Computed values

Calculations on the point defect Li_{C} in diamond (carbon) (under the most favourable growth conditions for the dopant, Δμ_Li = -0.26 eV and Δμ_C = 0.12 eV relative to the elemental phases) with r2SCAN with HSE06 band edges (remark: not checked against measurements) yield an E_form at the VBM (q = +2) of 7.69 eV, an E_form at the VBM (q = +1) of 7.36 eV, an E_form at the VBM (q = 0) of 8.46 eV, an E_form at the VBM (q = -1) of 10.98 eV and a formation energy (E_F = E_g/2) of 8.33 eV.
With r2SCAN+rVV10 with HSE06 band edges, we obtain for the point defect Mg_{W} in 2H-tungsten(IV) selenide (P63/mmc) (under the most favourable growth conditions for the dopant, Δμ_Mg = -2.88 eV and Δμ_W = -1.7 eV relative to the elemental phases) (remark: the defect may not keep this charge in a larger cell; not checked against measurements) an E_form at the VBM (q = +2) of 4.08 eV and an E_form at the VBM (q = +1) of 3.77 eV.